DFT results

DFT-PBEsol run on BaRh4Sn6 intermetallic (space group I-42m) finished: c33 = 222.6 GPa, c44 = 59.84 GPa, isotropic Poisson ratio (VRH) = 0.283, longitudinal sound speed in the polycrystalline material = 4.582 km/s, speed of sound (shear waves, polycrystal) = 2.519 km/s, Debye temperature from elastic constants = 300.3 K
DFT-HSE06 run on Sr2Ag3GaAl4 intermetallic (space group P-4m2) finished: c33 = 83.90 GPa, c44 = 29.07 GPa, isotropic Poisson ratio (VRH) = 0.310
DFT-r2SCAN run on Zr3RuZn2 (space group P4/mmm) finished: c33 = 165.9 GPa, c44 = 62.92 GPa, isotropic Poisson ratio (VRH) = 0.319, longitudinal sound speed in the polycrystalline material = 5.179 km/s, speed of sound (shear waves, polycrystal) = 2.670 km/s, Debye temperature from elastic constants = 339.7 K
DFT-PBEsol run on CaIr2Al9 intermetallic (space group P6/mmm) finished: c33 = 107.6 GPa, c44 = 58.36 GPa, isotropic Poisson ratio (VRH) = 0.262